| formula | case | method | remark | result |
|---|---|---|---|---|
| OH-terminated amorphous SiO2 (4.1 OH nm⁻²) | reaction O-H* + RuCpEt(CO)2 → O-Ru(C5H5)(CO)2* + C2H6 (RuCpEt(CO)2 = dicarbonyl(cyclopentadienyl)(ethyl)ruthenium) at a full inhibitor layer of (dimethylamino)trimethylsilane (bound by SiMe3(NMe2) + H* → SiC3H9* + C2H7N; 2.8 per nm²), 1.45 nm² periodic slab, gas held at 10 Pa | transition-state theory on optB88-vdW//r2SCAN+rVV10 | not checked against measurements; from a constrained structure, not a true saddle; one patch of a glass that a learned potential made; the slab has a lower form; with estimated vibrations | lg(k/s⁻¹) for the reaction starting from the adsorbed state, 250 °C -23.4 |
| OH-terminated amorphous HfO2 (6.7 OH nm⁻²) | reaction O-[C3H9Si]* + HfCl4 → O-HfCl3* + [C3H9Si]Cl at a full inhibitor layer of (dimethylamino)trimethylsilane (bound by SiMe3(NMe2) + H* → SiC3H9* + C2H7N; 2.5 per nm²), 1.19 nm² periodic slab, gas held at 10 Pa | transition-state theory on HSE06-D3(BJ)//r2SCAN+rVV10 | not checked against measurements; one patch of a glass that a learned potential made; with estimated vibrations | lg(k/s⁻¹) for the reaction starting from the adsorbed state, 250 °C 0.6 |
| amorphous Si3N4 with 4.3 NH2 and 4.3 NH per 100 Å² of surface | reaction Ru(tmm)(CO)3 → Ru(tmm)(CO)2* + CO (Ru(tmm)(CO)3 = tricarbonyl(trimethylenemethane)ruthenium) at a full inhibitor layer of acetylacetone (enol) (bound by Hacac + NH2* → C5H7O2* + NH3; 3.4 per nm²), 1.16 nm² periodic slab, gas held at 10 Pa | transition-state theory on HSE06-D3(BJ)//r2SCAN+rVV10 | not checked against measurements; from a constrained structure, not a true saddle; its edge-sharing tetrahedra may be unusually reactive; one patch of a glass that a learned potential made; the slab has a lower form; with estimated vibrations | lg(k/s⁻¹) for the reaction starting from the adsorbed state, 250 °C -49.3 |
| OH-terminated amorphous Al2O3 (7.2 OH nm⁻²) | reaction EtOH → OEt* + H* (by O-H scission; EtOH = ethanol), 1.11 nm² periodic slab, gas held at 10 Pa | transition-state theory on HSE06-D3(BJ)//r2SCAN+rVV10 | r2SCAN+rVV10 missed its lab check on sticking probabilities; one patch of a glass that a learned potential made; the slab has a lower form; with estimated vibrations | lg(k/s⁻¹) for the reaction starting from the adsorbed state, 250 °C 8.6 |
| clean (0001) surface of ruthenium | reaction [C5H14NSi]* + HfI4 → I* + [C5H14NSi]HfI3* at a full inhibitor layer of (dimethylamino)trimethylsilane (bound by SiMe3(NMe2) → SiC5H14N* + ½ H2; 1.9 per nm²), 1.57 nm² periodic slab, gas held at 10 Pa | transition-state theory on rev-vdW-DF2//r2SCAN+rVV10 | not checked against measurements; an unconfirmed saddle; with estimated vibrations | lg(k/s⁻¹) for the reaction starting from the adsorbed state, 250 °C 6.8 |
| clean (110) surface of tungsten | reaction [C2H3O2]* + MoOF4 → F* + [C2H3O2]MoOF3* at a full inhibitor layer of acetic acid (bound by AcOH → C2H3O2* + ½ H2; 7.4 per nm²), 1.48 nm² periodic slab, gas held at 10 Pa | transition-state theory on optB88-vdW//r2SCAN+rVV10 | not checked against measurements; a higher saddle may lie on the way; each molecule is taken to wait as the bound ion; from a constrained structure, not a true saddle; the adsorbed precursor is ionized, so this holds only at about one per cell; with estimated vibrations | lg(k/s⁻¹) for the reaction starting from the adsorbed state, 400 °C -7.7 |